Calculated properties

When gaseous SiEt2 (name: diethylsilicon) is calculated with r2SCAN-D4//ωB97X-D3(BJ) (remark: this method's mean absolute error is over its lab check's limit), the AEA is 0.77 eV.

When one HCl molecule in SiO₂ in the amorphous state (at one cell's lowest site, centred 3.03 Å from the nearest atom of the undisturbed glass, closest contact H to O 1.90 Å) is calculated with rev-vdW-DF2 on r2SCAN+rVV10 geometries (remark: not checked against measurements; a learned potential made the glass), the binding energy of the dissolved species in the host (free gas as zero, negative if bound) is -0.37 eV.

We ran transition-state theory on HSE06-D3(BJ)//r2SCAN+rVV10 on the reaction N-H* + Ru(EtCp)(dmpd) → N-Ru(EtCp)* + Hdmpd (Ru(EtCp)(dmpd) = (2,4-dimethylpentadienyl)(ethylcyclopentadienyl)ruthenium) at a full inhibitor layer of acetylacetone (enol) (bound by Hacac + NH2* → C5H7O2* + NH3; 3.4 per nm²), less one molecule per cell, on amorphous Si₃N₄, surface groups: 4.3 NH₂/nm² + 4.3 NH/nm² (1.16 nm² cell, gas at 10 Pa) (remark: not checked against measurements; a higher saddle may lie on the way; crowded by its periodic images; from a constrained structure, not a true saddle; its edge-sharing tetrahedra may be unusually reactive; one patch of a glass that a learned potential made; the constraint may raise the top; the separated products may be too high; the slab has a lower form; with estimated vibrations) and found that its log10(r_net / s⁻¹) per site at 150 °C, competing reactions neglected is -29.8, its log10(r_net / s⁻¹) per site at 250 °C, competing reactions neglected is -24.4 and its log10(r_net / s⁻¹) per site at 350 °C, competing reactions neglected is -20.7.

We ran HSE06 on Ag on Si's site in GeSi3 (space group P-4m2) (an ordered alloy, on the 2g site with 2 Si + 2 Ge neighbours at a mean 2.38 Å) (remark: less sure for a partly filled d or f shell; this method missed its lab check) and found that its (+/0) CTL above the VBM is 0.24 eV, its (+/0) CTL below the CBM is 0.68 eV, its (0/-) CTL above the VBM is 0.57 eV and its (0/-) CTL below the CBM is 0.35 eV.

When the aqueous reaction Si(OCH3)(OSiH3)3 + H2O → Si(OH)(OCH3)(OSiH3)2 + SiH3(OH) (undissociated molecules at 1 mol/L in pure water, no explicit solvent) is calculated with LC-ωPBE-D3(BJ)/SMD//B3LYP-D4 (remark: checked against only a few measurements), the reaction Gibbs energy Δ_rG at 25 °C is 8.7 kJ mol⁻¹.

We ran r2SCAN + T-matrix and Boltzmann transport on P on O's site in bixbyite In2O3 (space group Ia-3) (charge +5, P relaxed off the site, like an interstitial beside a vacancy, no free-carrier scattering) (remark: this method missed its lab check on dopants that give free carriers; the defect's scattering is probably a little low; may not be converged in the phonon mesh; rough, as it's largely extrapolated to long waves; rough, as an atom is too loosely held to be harmonic) and found that its phonon thermal conductivity at 300 K and a defect density of 1 × 10²¹ cm⁻³ is 2.05 W/(m·K).

When the reaction SiClCH3* → CH3* + SiCl* on Ir(111) is calculated with harmonic transition-state theory on optB88-vdW//rev-vdW-DF2 (remark: the same calculation in rev-vdW-DF2 missed its lab check on barriers), the log10 of the forward rate constant in s⁻¹ at 200 °C is 5.3, the log10 of the forward rate constant in s⁻¹ at 300 °C is 6.6, the log10 of the forward rate constant in s⁻¹ at 400 °C is 7.4 and the log10 of the backward rate constant in site⁻¹ s⁻¹ at 300 °C and unit coverages is 5.9.

When Pd on Zr's site in monoclinic ZrO2 (space group P21/c) (in its lowest form at each charge) is calculated with HSE06 (remark: not checked against measurements), the Ω_rel at q = 0 is -2.3 Å^3, the biaxial strain coefficient of the formation energy, (001) plane, tensile strain positive, charge state q = 0 is 106 meV/% and the strain derivative of the defect formation energy under uniaxial tension along [100], charge state 0 is 4 meV/%.